DFT results

* C12H16ClCuN4O5 [P-1]: r²SCAN+rVV10 principal EFG component Vzz at the Cu site 6.64 ×10²¹ V/m², copper electric field gradient (EFG) asymmetry parameter 0.29, magnitude of CQ(Cu) 35.3 MHz, highest nuclear quadrupole resonance frequency of copper 17.9 MHz, principal EFG component Vzz at the Cl site 0.94 ×10²¹ V/m², chlorine electric field gradient (EFG) asymmetry parameter 0.87
* Ba2NpS6 [P4_2/nmc]: r²SCAN+rVV10 me* 3.40 m₀
* Ti2MnCoPt2Al2 [P-4m2]: r²SCAN + SOC MAE/V -0.89 MJ/m³, anisotropy energy E_ani -0.61 meV per magnetic atom
* CoCl2 (cobaltous chloride) [I-43m]: r²SCAN+U+rVV10 average spin moment ms per Co site including the moments it induces 3 Bohr magnetons
* Fe2VSe4 [Cm]: r²SCAN+rVV10 N(EF) 0.48 per eV per atom
* La3Cu3Au2 [Cmcm]: r²SCAN n(Au 5d) per atom summed over filled states 9.6, EF-referenced center of mass of the occupied Au 5d partial DOS -5.26 eV
* BaRu4Sn6 [I-42m]: r²SCAN volume per atom 22.0 A^3/atom
* Na3CaB5O10 [P-1]: r²SCAN volume per atom 11.6 A^3/atom
* Ba12In3O4 [Im-3]: r²SCAN+rVV10 ρ_calc 5.19 g/cm^3
* ThSn2F8 [C2/m]: r²SCAN+rVV10 effective mass of holes normal to the (100) plane 3.8 m₀, b-axis hole effective mass 4.0 m₀, hole eff. mass (c direction) 6.4 m₀
* Sc5Ni4Au [P4/mmm]: r²SCAN Sc–Ni nearest-neighbor distance 2.73 angstrom, Sc–Au nearest-neighbor distance 2.92 angstrom
* LiTlO [Pmmn]: HSE06 computed band gap Eg 1.20 eV
* BaB4Se7 [Pmn2_1]: r²SCAN ⟨q_Bader⟩(Ba) 1.50 e, ⟨q_Bader⟩(B) 0.80 e, ⟨q_Bader⟩(Se) -0.67 e
* CaCu4As2 [R-3m]: r²SCAN σ_abs/V for a small spherical nanoparticle in water at λ = 400–700 nm 14 μm²/μm³, σ_abs/V for a small spherical nanoparticle in water at λ = 700–1350 nm 2.6 μm²/μm³
* HfGaAl [Imma]: r²SCAN principal EFG component Vzz at the Hf site 1.28 ×10²¹ V/m², hafnium electric field gradient (EFG) asymmetry parameter 0.11, magnitude of CQ(Hf) 104 MHz, highest nuclear quadrupole resonance frequency of hafnium 22.3 MHz, principal EFG component Vzz at the Ga site 3.10 ×10²¹ V/m², gallium electric field gradient (EFG) asymmetry parameter 0.41
* Tl2NpI2Br4 [C2/m]: r²SCAN+rVV10 total magnetic moment per atom 0.00 μB/atom
* CsK2PuO5 [Immm]: r²SCAN+U n(Pu 5f) per atom summed over filled states 4.8, plutonium 5f band centre (filled states only, valence band top at zero) -1.78 eV, n(O 2p) per atom summed over filled states 4.6, oxygen 2p band centre (filled states only, valence band top at zero) -1.89 eV
* ScV2 [I4/mmm]: r²SCAN (remark: With all its spins parallel, the crystal lies 34 meV per spin above this order in r2SCAN, which is far less than in the model. So its spins don't follow the model, and none of these values can be relied on) Weiss constant θ -1760 K
* Ti2TaO6 [C2/m]: r²SCAN+U shifted to the HSE06 gap computed onset–gap separation (E_onset − E_gap) 0.06 eV, E_onset (direct absorption, α = 10/μm) 1.76 eV, direct absorption coefficient at 589 nm 23 per μm, ideal solar cell efficiency η (thickness L = 0.5 μm, direct absorption) 30.5 %
* YIrCu [Imma]: r²SCAN minimum Cu–Cu interatomic distance 2.47 angstrom, Ir–Cu nearest-neighbor distance 2.63 angstrom, Y–Ir nearest-neighbor distance 2.98 angstrom
* Ba3SiS5 [I4/mcm]: r²SCAN+rVV10 K/μ 1.69, speed of longitudinal sound waves 4.44 km s⁻¹, transverse acoustic velocity 2.56 km s⁻¹, average elastic wave velocity vm 2.84 km s⁻¹, Debye temperature TD 283 K, theoretical minimum κL 0.60 W/mK
* Sr5In2Al3Sn [P-6m2]: r²SCAN heat of formation -0.50 eV/atom
* SrLa3Ge8 [P-4m2]: r²SCAN ρ_calc 6.14 g/cm^3
* C16H20Gd2O20S2 [P-1]: r²SCAN+rVV10 onset of opposite-spin states below the top of the valence band 0.01 eV, opposite-spin CBM relative to the overall CBM 0.02 eV
* C20H8Br2O2 [P21/c]: r²SCAN+rVV10 effective hole mass parallel to a 2.2 m₀, b-axis hole effective mass 8.2 m₀
* RbCeAuS3 [Cmcm]: r²SCAN+rVV10 shifted to the HSE06 gap computed onset–gap separation (E_onset − E_gap) 0.27 eV, E_onset (direct absorption, α = 10/μm) 2.15 eV, direct absorption coefficient at 589 nm 5.0 per μm, ideal solar cell efficiency η (thickness L = 0.5 μm, direct absorption) 19.1 %
* Ta4Mo3Mn [P4/mmm]: r²SCAN unscreened Drude plasma energy 6.55 eV, unscreened plasma energy (minimum over polarisation directions) 5.56 eV, lowest volume plasmon energy Ep 15.20 eV, percentage of solar radiation absorbed by an opaque slab 36 %, luminous transmittance of a 10 nm thick film 21 %, spectral width of the indefinite-permittivity range 0.00 eV
* SrPdAs2 [Cmcm]: r²SCAN perceptual lightness L* 76, CIELAB red-green coordinate a* 2, yellowness (b*) 17, C* (CIELAB color) 17
* thiospinel MnSc2S4: r²SCAN spacing between the uppermost valence band and the next one of like spin 0.00 eV
* Hf2ZrBi [P2_1/m]: r²SCAN interband part of Im ε(ω) at a photon energy of 0.5 eV 41, interband part of Im ε(ω) at a photon energy of 0.75 eV 36, interband part of Im ε(ω) at a photon energy of 1 eV 28, interband part of Im ε(ω) at a photon energy of 1.25 eV 25, interband part of Im ε(ω) at a photon energy of 1.5 eV 23, interband part of Im ε(ω) at a photon energy of 2 eV 17
* C10H12FNO3 [P2_1]: r²SCAN + SOC valence-band spin splitting 0.00 meV, spin-orbit-induced spin splitting in the conduction band 0.00 meV
* BaIn6Sn [P4/mmm]: r²SCAN barium 5d density of states at the Fermi energy per eV per barium atom 0.31, indium 5s density of states at the Fermi energy per eV per indium atom 0.087, indium 5p density of states at the Fermi energy per eV per indium atom 0.30, tin 5s density of states at the Fermi energy per eV per tin atom 0.067, tin 5p density of states at the Fermi energy per eV per tin atom 0.32